Computed values

bare α-Al2O3(0001), ordered monolayer of the carboxylic acid C12H24O2 (R-COOH → RCOO* + H*, R = undecyl, H* on a surface anion) / BEEF-vdW on rev-vdW-DF2 geometries (remark: not checked against measurements; a small difference, which magnifies errors) / ΔE_rxn per additional molecule for a coverage change from 2.56 to 3.41 nm⁻² (exothermic if negative) -3.5 eV / ΔE_rxn per additional molecule for a coverage change from 3.41 to 5.11 nm⁻² (exothermic if negative) -1.7 eV
SiHOCH(CH2N(CH3)2)(CH3) adsorbed on Ni(111) / optB88-vdW//rev-vdW-DF2 (remark: the same calculation in rev-vdW-DF2 missed its lab check) / E_f vs. CH₄(g), NH₃(g), H₂O(g), SiH₄(g) and H₂(g) 1.60 eV
a single Cu adatom on W(110) with Co in a quarter of its top layer / transition-state theory on PBEsol (remark: not checked against measurements; the added element's arrangement is assumed) / adatom hop rate per path along the easy diffusion direction at 25 °C 800 s⁻¹ / adatom hop rate per path along the easy diffusion direction at 100 °C 65000 s⁻¹ / adatom hop rate per path along the easy diffusion direction at 250 °C 9.7e+06 s⁻¹ / adatom hop rate per path along the easy diffusion direction at 400 °C 1.6e+08 s⁻¹
bare amorphous InGaZnO4, etch step Cl2(g) → Cl (on 1 O) + Cl (on 1 Zn) (Cl2 breaking its Cl-Cl bond), 1.16 nm² cell / HSE06-D3(BJ)//r2SCAN+rVV10 (remark: not checked against measurements; one patch of a glass that a learned potential made) / adsorption energy ΔE_ads of the unreacted species (more negative = more strongly bound) -0.62 eV / energy change on forming the product from the separated reactants -1.09 eV
C-type Y₂O₃, F interstitial, in the lowest form on its migration path / r²SCAN (remark: a rival form or path lies close; not checked against measurements) / Ω_rel for q = -1 with EF at the valence-band maximum 5.9 Å3 / relaxation volume in charge state -1 with the Fermi level at the conduction band minimum 1.5 Å3
gas-phase ion-pair formation e⁻ + Si(CH2SiMe3)Cl3 → Si(CH2SiMe3)Cl2⁺ + Cl⁻ + e⁻ / r2SCAN-D4//ωB97X-D3(BJ) (remark: not checked against measurements) / 0 K thermochemical limit for the reaction 7.84 eV
La on Si's site in a stack of amorphous SiO2 between Mo(110) electrodes with 1.8 more O per nm², 8.7 Å from the electrode's outer plane at interface 1, in the amorphous SiO2, at a site bonded to 4 O, 8.9×10¹³ per cm² / LAK (remark: one site in one model) / charge state adopted at the electrode's Fermi energy -1 e / ΔN_Bader of the electrode due to the defect (positive for electrons gained) -0.47 / Bader charge on La 2.21 e
beta-Ga₂O₃ (C2/m), N interstitial, charge 0, spin 1/2, about C1 symmetry, nucleus: N with 1 O at 1.32 Å and 2 Ga at 1.89 to 1.94 Å, part of the defect and with the most spin / DD-PBE0 on HSE06 geometries / ¹⁴N isotropic hyperfine coupling constant 30.9 MHz / b(¹⁴N) in A∥ = a + 2b 35.8 MHz / ¹⁴N quadrupole coupling constant e²qQ/h -4.24 MHz / ∫(ρ↑ − ρ↓) dV over the atom's Voronoi cell 0.673 electrons
amorphous Al2SiO5, reaction Si-O + HF → Si-F + H-O of one molecule with one Si-O bond, at the bond with the lowest transition state found / r2SCAN+rVV10 (remark: barely checked against measurements; a learned potential made the glass; probably about 0.2 eV too low, to judge by coupled cluster on molecules; the search is unsure in glasses with a metal; the molecule may have easier ways to react; the attacked bond doesn't fully break) / energy barrier relative to the most stable pre-reaction complex at the bond 0.10 eV
gas-phase reaction NiCl2(PMe3)2 → NiCl(PMe3)2 + Cl / r2SCAN-D4//PBE0-D3(BJ) (remark: a ground state's spin is unsure) / bond dissociation enthalpy (BDE) at 298 K 342.1 kJ/mol
beta-Si3N4 (P63/m), interstitial Fe, charge -2, spin 1, about Cs symmetry, nucleus: Si with 4 N at 1.79 to 1.89 Å and 1 Fe at 2.29 Å, 2.29 Å from the atom with the most spin, mean of 2 alike / DD-PBE0 on HSE06 geometries (remark: the isotropic part lacks core polarization) / isotropic hyperfine constant a(²⁹Si) 66.8 MHz / anisotropic HF interaction constant b for ²⁹Si (defined by A∥ = a + 2b) 2.58 MHz
Ga₄NiY (Cmcm), r2SCAN structure, axes a < c < b / LAK + Boltzmann transport with a constant relaxation time (remark: the same calculation in r2SCAN missed its lab check on Hall coefficients for a constant mean free path) / ordinary low-field Hall coefficient RH for B ∥ a at 295 K (negative for electrons) 1.98 ×10⁻¹⁰ m³/C / ordinary low-field Hall coefficient RH for B ∥ b at 295 K (negative for electrons) 2.00 ×10⁻¹⁰ m³/C / low-field ordinary Hall coefficient RH at 295 K for B ∥ c 2.46 ×10⁻¹⁰ m³/C / directional mean of the ordinary Hall coefficient for ωcτ ≪ 1 at 295 K (RH < 0 for electrons) 2.15 ×10⁻¹⁰ m³/C
a-SiC:H with 42 at.% H (modeled as Si₄₀C₄₄H₆₀), reaction Si-Si + H2 → Si-H + H-Si of one molecule with one Si-Si bond, at one 2.29 Å bond picked for a low transition state, with the attacked Si bonded to 2 C and 2 Si, and the leaving Si to 1 H, 2 C and 1 Si at angles of 94°, 107° and 116° to the bond, with the molecule beside it, before it reacts / r2SCAN+rVV10 (remark: the glass is a bond-switching model) / separation between the attacked Si and the departing Si 2.29 Å / Si(attacked)–H(attacking, from the molecule) distance 4.06 Å / H(attacking)–H(transferred) distance 0.75 Å / distance d(Si–H) between the leaving and transferred atoms 3.05 Å
Ti₅Si₃ (P6₃/mcm), vacancy-assisted Li migration, on Ti's site, paired with a vacancy of Ti / PBEsol on r2SCAN geometries (remark: not checked against measurements) / vacancy–solute binding energy, positive for attraction 0.07 eV
reaction of surface-bound MoNF with one hydrogen adatom that leaves MoN and HF adsorbed on the Mo/N-terminated (001) face of beta-phase Mo₂N / r2SCAN+rVV10//rev-vdW-DF2 (remark: the same calculation in rev-vdW-DF2 missed its lab check; the saddle is only one stage's, and another may be higher; DFT didn't follow the whole path) / activation barrier with respect to the separately adsorbed reactants 2.31 eV
aqueous process yielding the trigonal-bipyramidal anion [InCl₄(H₂O)]⁻ from the octahedral anion [InCl₄(H₂O)₂]⁻ (singlet reactant and product), balanced by liquid water / ωB97M-V/SMD//B3LYP-D4 with 12 explicit outer waters and a learned potential's vibrations (remark: not checked against measurements; unsure by about 10 kJ/mol) / standard Gibbs energy difference (products − reactants) at 25 °C 20.0 kJ/mol
In-Gd co-doped wurtzite AlN with 16.7% In and 16.7% Gd on the cation sites, stress-free, one quasi-random Al32In8Gd8N48 cell, single domain / HSE06 (remark: not checked against measurements) / elastic constant C11 283 GPa / elastic constant C12 128 GPa / elastic constant C13 111 GPa / elastic constant C33 280 GPa / elastic constant C44 81 GPa
SiO₂ (P3₁21), α-quartz structure, in tension along [2-1-13], other stresses relaxed / r²SCAN (remark: the indices depend on the axes' setting, which may be turned 180° about c from the usual one) / true stress at 1% tensile strain 1.02 GPa / true stress at 2.5% tensile strain 2.55 GPa / true stress at 5% tensile strain 4.70 GPa / true stress at 6.2% tensile strain 5.46 GPa / true stress at 6.6% tensile strain 5.53 GPa / true stress at 6.9% tensile strain 5.64 GPa
the gas-phase dissociative electron attachment e⁻ + SiMe(SiH3) → SiMe + SiH3⁻ / CCSD(T)//ωB97X-D3(BJ) (remark: not checked against measurements) / 0 K thermochemical limit for the reaction 1.19 eV
gas-phase elimination of atomic oxygen from AsO₂I⁺ yielding AsOI⁺ / ωB97M-V//ωB97X-D3(BJ) (remark: not checked against measurements) / E_diss at 0 K 1.46 eV
amorphous In-Ga oxide (In:Ga = 1:1), O atom (bonded to 1 In and 3 Ga at 1.87 to 2.30 Å), defect-free, quenched sample 2 / r²SCAN (remark: such values missed their lab check; a learned potential made the glass) / NQCC C_Q for ¹⁷O 3.39 MHz / EFG asymmetry parameter η 0.80
hydroxylated monoclinic ZrO₂ (1̄11) surface with a bridging OH density of 4.5 nm⁻², HfCl4 adsorbed on a full inhibitor layer of butylphosphonic acid (bound by BuPO3H2 + OH* → PC4H10O3* + H2O; 4.5 per nm²), less one molecule per cell,, 1.33 nm² cell, gas at 10 Pa / transition-state theory on r2SCAN+rVV10 (remark: not checked against measurements; a better pose may have been missed; the reference layer relaxed to a lower form; with estimated vibrations) / lg θeq for molecular adsorption at 250 °C, with no reactions considered -9.0
monoclinic (P21/c) ZrO2 with N on 1.56% of the anion sites and F on 1.56% of the anion sites, stress-free, Zr32O62NF cell / r2SCAN+rVV10 / ρ 5.820 g/cm³ / effective frequency of the polar phonons 351 1/cm
hexagonal SiC (4H, P6₃mc) with 1.0×10²¹ As atoms/cm³ occupying 2.08% of the C positions, periodic array of neutral dopants, site beside 4 Si (hexagonal), at the undoped r2SCAN lattice, site symmetry 3m / r²SCAN (remark: the same calculation in HSE06 missed its lab check; another form is close in energy, and other methods may prefer it) / SOC-induced change in the optical effective mass (undoped host, rigid-band approximation, same electron concentration) 0.0 %